{"formula": "cesium silver indium chloride double perovskite", "xc": "r²SCAN + spin-orbit coupling", "valence-band spin-splitting energy [meV]": 0.00, "α (VB spin splitting) [eV Å]": 0.00, "magnitude of the conduction-band spin splitting [meV]": 0.00, "k-linear conduction-band spin-splitting coefficient [eV Å]": 0.00}
{"formula": "K₂TiF₆ (potassium hexafluorotitanate)", "sg": "P6₃mc, hexagonal", "xc": "r²SCAN + spin-orbit coupling", "valence-band spin-splitting energy [meV]": 6, "magnitude of the conduction-band spin splitting [meV]": 0.00}